| formula | space group | case | theory | remark | result |
|---|---|---|---|---|---|
| Ir | Fm-3m | solute In on the (111) surface, unreconstructed, with the B step (close-packed, with a triangular microfacet), on the vicinal (332) surface with terraces 12.5 Å wide, one In per 8.1 Å of step, relative to In in place of a top-layer Ir atom in the terrace's middle | DFT (PBEsol) | not checked against measurements | relative energy of the solute on a step-edge Ir lattice site -0.66 eV; substitutional site energy at a surface-layer Ir position at the step bottom 1.41 eV; site energy of the solute adsorbed at the step, with a bulk reservoir for the extra iridium atom -0.42 eV; site energy as a terrace adatom (extra Ir atom referenced to the bulk) 0.36 eV |
| (101)-oriented alpha-cristobalite SiO₂ with 4.9 Q3 Si-OH surface sites per nm² | - | band of the O-H stretch of hydrogen-bonded OH bonded to Si (one mode per cell) at the reacting site before the step O-HfCl3* + glycol → O-HfCl2(OCH2CH2OH)* + HCl (earlier: HfCl4 binds at O-H and loses Cl as HCl), 1.6 nm² supercell | DFT (PBEsol) | not checked against measurements; rough, from few k-points | sum of the two in-plane components of the infrared intensity per cell 800 km/mol |
| rock-salt MgO supercell with 8 of its 16 Mg atoms replaced by Zn | - | 1 SQS cell, unstressed, sp. gr. P1, apc ≤ bpc ≤ cpc, monodomain, 0 K, const. strain | r2SCAN+rVV10 with PBEsol's Born charges and ε∞ | this method missed its lab check; r2SCAN+rVV10 misses the rise in permittivity seen in real (Be,Mg)O films | smallest eigenvalue of the static dielectric tensor 14.4; intermediate principal static relative permittivity 14.8; maximum principal static relative permittivity 16.0 |
| MgO | - | substitutional Hf on the Mg site (Hf_Mg), defect charge +1, spin moment 1 μB, 1×10²⁰ defects per cm³, phonon-electron scattering not included | r2SCAN + T-matrix and Boltzmann transport | this method missed its lab check on dopants that give free carriers; the defect's scattering is probably a little low; leaves out scattering by the defect's spin or reorientation | kL (T = 300 K, boundary scattering length 20 nm) 15.3 W/(m K); kL (T = 300 K, boundary scattering length 100 nm) 21.9 W/(m K); kL (T = 300 K, boundary scattering length 1000 nm) 27.2 W/(m K) |
| In-Ga-Zn oxide (amorphous, 2:1:2 metal atomic ratio) | - | O atom (of a hydroxyl; neighbours Ga at 2.00 Å (which has 5 O), In at 2.13 Å (5 O), In at 2.47 Å (5 O); H at 1.000 Å; 1.0 Å from the defect) at interstitial H (charge +1; as a hydroxyl; nearest metals Zn at 2.5 Å, Ga at 2.5 Å, Zn at 2.5 Å, In at 2.7 Å and In at 2.7 Å) | HSE06 ΔSCF on r2SCAN geometries | a learned potential made the glass; includes a lasting rearrangement of the glass; without the cell's charged background, about 0.2 eV higher per unit of positive charge | O 1s core-level shift (CLS) from the mean O binding energy in the pristine film 0.98 eV |
| polar orthorhombic (Pca21) HfO₂ with Ti on 12.5% of the cation sites | - | biaxially strained (0%) (001) film, single Hf₂₈Ti₄O₆₄ SQS, coherent polarization reversal through the tetragonal structure | HSE06 on r2SCAN+rVV10 geometries | not checked against measurements | ferroelectric switching barrier 51.7 meV per formula unit |
| short-circuited CoSi₂(001)/Hf₀.₅Zr₀.₅O₂(001)/CoSi₂(001) capacitor with a ferroelectric Pca2_1 film and Si-terminated electrodes | - | 8 cation planes thick, ordered alloy, fluorite-type CoSi2 strained to fit the film, abrupt single-domain model, polarization counted from cubic fluorite, with 1/2 N added for each outermost cation at its top interface, polarized away from the top interface, at the interface that the polarization points away from | r2SCAN+rVV10 | not checked against measurements; the electrode is strained by up to 5.1% | maximum height of the film's O atoms above its outermost cation plane 1.26 Å |
| gas-phase dissociation V(NHMe)4 → V(NHMe)3 + NHMe | - | - | PBE0-D3(BJ)//ωB97X-D3(BJ) | not checked against measurements | D_0 3.06 eV |
| (100) face of bare copper | - | ordered monolayer of the sulfonic acid C10H5F17O3S (R-SO3H → RSO3* + ½ H2, R = 1H,1H,2H,2H-perfluorodecyl), grafting density 3.16 molecules/nm², 1 per simulation cell | rev-vdW-DF2 | this kind of calculation missed its lab check | molecular layer thickness, taken as the vertical distance from the uncoated surface's top atom to the layer's top atom, H not counted 13.8 Å |
| amorphous Al2O3 on amorphous SiO2 | - | O atom (bonded to 1 Si at 1.60 Å and 1 Al at 1.76 Å with an angle of 131°; 5.1 Å from the defect's centre; 0.5 Å into the amorphous Al2O3 from the interface) at an O vacancy (charge 0; 2.6 Å into the amorphous Al2O3 from the interface) in a stack | PBEsol ΔSCF on HSE06 geometries | atoms' shifts narrowly missed their lab check; one small model of the interface | O 1s CLS vs. the same atom with the defect absent -0.07 eV; initial-state contribution to the O 1s core-level shift relative to the same atom without the defect -0.08 eV; final-state term of ΔEB(O 1s) relative to the same atom in the defect-free model 0.01 eV |
| subsurface interstitial Si in stepped Rh(211) | - | Si coverage of 1.4 atoms/nm², most favorable site 2.15 to 4.3 Å beneath the surface | r2SCAN+rVV10 on rescaled rev-vdW-DF2 geometries | the same calculation in rev-vdW-DF2 missed its lab check on pure metals; the slab may have a lower magnetic state; metastable, as a structure with a displaced host atom lies over 1 eV lower | absorption energy (Si taken from solid Si, negative if exothermic) 1.69 eV; energy relative to the adsorbed state Si* 4.08 eV |
| bare Si(100) p(2×2) surface with tilted dimers | - | C atom (bonded to H and 2 C, and to Si of the surface) of intact adsorbed Pt(MeCp)Me3, coverage = 0.85/nm2 | r2SCAN on r2SCAN+rVV10 geometries | partly dissociated, with a bond stretched by over 18%; at best metastable, as a reacted form is lower | Q_Bader of C (ground state) -0.60 e; core-hole-induced increase in the adsorbate's Bader electron count (overestimates CT) 0.29 |
| the aqueous conversion of [GaI2(H2O)4]⁺ (octahedral, singlet) to [GaI2(H2O)2]⁺ (tetrahedral, singlet) | - | balanced by liquid water | ωB97M-V/SMD//B3LYP-D4 with no outer waters | not checked against measurements | standard Gibbs energy change (ΔG°, 25 °C) 6.9 kJ/mol |
| In-Ga-Zn oxide (amorphous, 2:3:1 metal atomic ratio) | - | O atom (bonded to 2 In and 2 Ga; 3.42 Å from the defect) at an O vacancy with one H 5.5 Å away (charge +1; as H on metal; the missing O was bonded to 1 In and 2 Ga; the metals nearest to the vacant site are Ga at 1.8 Å, Ga at 2.1 Å, In at 2.3 Å, Ga at 2.8 Å and Ga at 3.3 Å) | HSE06 on r2SCAN geometries | such values missed their lab check; a learned potential made the glass | ¹⁷O quadrupole coupling constant (C_Q) -1.49 MHz |
| underdense amorphous InGaZnO₄ of density 5.53 g/cm³ | - | O atom (neighbours Ga at 1.78 Å (which has 4 O), In at 1.98 Å (4 O); 3.89 Å from the defect) at an O vacancy (charge +2; the missing O was bonded to 3 In and 1 Zn; nearest metals In at 2.2 Å, In at 2.4 Å, In at 2.8 Å, In at 3.3 Å and Zn at 3.5 Å), broadening = 1 eV, energy calibrated to expt. ZnO peak | LAK with a full core hole on r2SCAN geometries | such values missed their lab check; a learned potential made the glass; includes a lasting rearrangement of the glass | oxygen K-edge XAS onset (0.25 Mb cross-section threshold) 530.40 eV; O K-edge XAS intensity-weighted average energy (IWAE, 528–548 eV) 538.14 eV; E_peak (O K-edge XAS, peak 1 of 3) 533.0 eV; O K-edge absorption peak energy (2nd of 3 peaks) 535.3 eV; energy position of peak 3 of 3 in the O K-edge absorption spectrum 542.6 eV |
| bulk InF3 | R-3c | etch reaction InF3(s) + PEt3(g) → InF3(PEt3)(g) | r2SCAN+rVV10 | - | overall reaction energy, normalised to the number of atoms removed 1.72 eV |
| amorphous InGaO_x (In/Ga = 1/1) | - | O atom (bonded to 2 In and 1 Ga; 3.41 Å from the defect) at interstitial H (charge -1; as a hydroxyl; nearest metals Ga at 2.3 Å, Ga at 2.6 Å, In at 2.6 Å, Ga at 2.7 Å and In at 2.7 Å) | r2SCAN meta-GGA | such values missed their lab check; a learned potential made the glass; metals trap two of the electrons, and in HSE06 such forms are almost never as stable as charge +1; includes a lasting rearrangement of the glass | ¹⁷O quadrupole coupling constant (C_Q) 3.05 MHz; quadrupolar asymmetry parameter ηQ 0.64 |
| an extra O atom in amorphous Ru46W28N26 | - | mean over cells, without zero-point energy | PBEsol on rescaled r2SCAN geometries | not checked against measurements; the glass itself settled at a site, which makes this unsure; a most stable site has a host atom moved to another place, and a lower one may have been missed; leaves out a cell with no converged saddle; for H in metallic glasses such barriers are mostly above the measured ones; a learned potential made the glass | activation energy for diffusion 2.24 eV |
| Hf-site In near the a-HfO₂/a-InGaZnO₄ interface | - | a-HfO₂ side, 2.1 Å from interface 1, site with 7 O nearest neighbors | HSE06 hybrid DFT | one site in one model; involves a charge at which the stack's own anions bond to each other; this method missed its lab check | effective correlation energy U (negative for negative-U behavior), charge state 0 -0.67 eV |
| wurtzite GaN | P63mc | Os on Ga's site, charge 0, spin 1/2, about Cs symmetry, nucleus: Os with 4 N at 1.98 to 2.07 Å, part of the defect and with the most spin | r2SCAN on HSE06 geometries | transition-metal guests' couplings missed their lab check; the orbital term is left out, and may be large; the isotropic part lacks core polarization; in a test radical the isotropic part was over 25% off the all-electron value | ¹⁸⁹Os anisotropic hyperfine parameter b (A∥ = a + 2b) 73.3 MHz |
| one Nb atom on free-standing monolayer 1H-MoTe2 with one Te vacancy in the upper face | - | - | HSE06+rVV10 on r2SCAN+rVV10 geometries | not checked against measurements; the top is a crossing of two electronic states; from below, a trap on the path costs more to leave; assumes that the spin changes freely; leaving the opening costs more | Eb(top→bottom) through the sheet, referenced to the landing site 3.34 eV |
| substitutional Zr on the Al site at the Σ3 (112)[1-10] symmetric tilt grain boundary of CsCl-type RhAl | - | area per solute atom of 0.87 nm² | RPBE | not checked against measurements | Rice-Wang embrittlement energy per solute atom, signed negative for embrittlers and positive for cohesion enhancers, solute at its lowest-energy site on either fracture surface -0.05 eV |
| monoclinic Ga₂O₃ | - | substitutional Re on the Ga site (Re_Ga), Ga sublattice position coordinated by 6 O atoms, mean separation 2.00 Å, total spin magnetization 1 μB (charge state +3), 2 μB (charge state +2) | r2SCAN + one-dimensional multiphonon theory with HSE06 coupling | from an extrapolated curve; other routes probably dominate; such values missed their lab check badly, and real capture can be far faster | direct multiphonon electron capture cross-section at room temperature, charge state +3 5.2e-23 cm² |
| hydrogen interstitial near the heterointerface of an amorphous HfO₂ film on amorphous SiO₂ | - | depth of 4.0 Å in amorphous HfO₂ from interface 1, 1 O neighbor(s) in charge state +2, 3 Hf neighbor(s) in charge state -1 | HSE06 hybrid DFT | one site in one model; the H stays a proton, with its electrons on the stack's own atoms; not converged with the cell's size; this method missed its lab check | effective correlation energy U (negative for negative-U behavior), charge state +1 5.40 eV |